TASK gives N-vacancy defect near the interface between SiO2 and GaN(1-100) (interface 1, 1.7 Å into GaN, 4×Ga coordination) (remark: one site in one model; one charge is only metastable; the defect moves or rebonds away from this site; includes a wider rearrangement of the stack; its rebonding leaves an atom further out short of a bond; the same calculation in HSE06 missed its lab check) an ε(+3/+2) − E_VBM, GaN of -0.53 eV.